DFT results

With r2SCAN, we obtain for the interface between TiB2 and c-BN(001) an interfacial energy σ of 3.44 J/m2.